DFT results

[PBE] C2 N3 Nb5 (R-3m, No. 166): DOS within ~0.2 eV of EF = 0.447 states/eV per atom
[PBE] Eu1 Se2 Sr1 (P4/mmm, No. 123): net spin moment = 1.7 μ_B/atom
[PBEsol] N5 Ta4 W1 (P-6m2, No. 187), -2% uniaxial strain along [0001]: cell volume per atom = 10 Å3/atom
[PBEsol] tetragonal LiInO2, +2.4% biaxial strain in the (001) plane, other dimensions held: mean nearest-neighbour (NN) spacing = 2.180 Å, shortest bond length from O to its first coordination sphere = 2.164 Å, longest O bond length in the first coordination shell = 2.227 Å